Calculated properties

Compound; Symmetry; Theory; E_form [eV atom⁻¹]
BiPdBa3; P2_1/m, no. 11; r²SCAN+rVV10; -0.76